A Si interstitial in α-germanium(II) selenide [Pnma, #62] was studied in HSE (remark: this charge state isn't settled), where its distance from the Si atom to its nearest neighbour, Se (charge +4) equals 2.28 Å, its distance from the Si atom to its nearest neighbour, Se (charge +2) equals 2.27 Å and its distance from the Si atom to its nearest neighbour, Se (charge 0) equals 2.26 Å.

A Si substitutional on Se in cristobalite-like germanium(IV) selenide [I-42d, #122] was studied in DD-RSH-CAM, where its distance from the Si atom to its nearest neighbour, Se (charge +2) equals 2.45 Å, its displacement of the Si atom from the lattice site (charge +2) equals 2.09 Å, its distance from the Si atom to its nearest neighbour, Ge (charge 0) equals 2.47 Å, its displacement of the Si atom from the lattice site (charge 0) equals 0.81 Å, its distance from the Si atom to its nearest neighbour, Se (charge -2) equals 2.37 Å and its displacement of the Si atom from the lattice site (charge -2) equals 0.32 Å.

Si on As's site in As2Se3 [C2/m] (on the 4i site with 6 Se neighbours at a mean 2.68 Å) was studied in HSE, where its distance from the Si atom to its nearest neighbour, Se (charge +1) equals 2.40 Å, its displacement of the Si atom from the lattice site (charge +1) equals 0.08 Å, its distance from the Si atom to its nearest neighbour, Se (charge 0) equals 2.43 Å and its displacement of the Si atom from the lattice site (charge 0) equals 0.09 Å.

Interstitial Si in zinc-blende ZnSe [F-43m] was studied in DD-RSH-CAM (remark: the guest may have taken a host atom's site), where its distance from the Si atom to its nearest neighbour, Se (charge +4) equals 2.28 Å.